Simulation summary

rhombohedral GaZnF$_{6}$ in R$\bar{3}$ by r2SCAN => E$_{hull}$ 82 meV atom⁻¹, cohesive energy (E$_{coh}$) 3.54 eV atom⁻¹, volumetric mass density 4.43 g/cm³